Computed values

GeSi2N4 in Pm, +1.5% uniaxial strain along [100] by SevenNet-0+D3(BJ) (machine-learned potential) → cell volume per atom 11.1 Å^3/atom
ordered Ga0.5Al0.5Sb in F-43m by PBE → formation energy -0.16 eV atom⁻¹